SnPb2SiO8 in P2 by DFT (PBEsol) → formation energy per atom -1.54 eV/atom
GeSi$_{2}$N$_{4}$ in P2$_{1}$/m by PBE0@PBE → computed minimum direct band gap 5.992 eV